* interstitial H near the interface of amorphous HfO2 on amorphous SiO2, 2.5 Å into the amorphous SiO2 from interface 2, bonded to 1 O at charge +1, bonded to 1 Si at charge -1: r²SCAN (remark: one site in one model; a metastable level in HSE06; includes a wider rearrangement of the stack; the H stays a proton, with its electrons on the stack's own atoms; the same calculation in HSE06 missed its lab check) (+1/0) charge transition level above the a-HfO2 VBM 4.14 eV
* interstitial H atom in the vicinity of the a-HfO2/a-Al2O3 interface, 1.4 Å into the amorphous Al2O3 from interface 2, bonded to 1 O at charge +1, bonded to 2 Hf at charge -1: r²SCAN (remark: one site in one model; not converged with the cell's size; its depth differs with its charge; the same calculation in HSE06 missed its lab check) (+1/-1) charge transition level above the a-HfO2 VBM 2.46 eV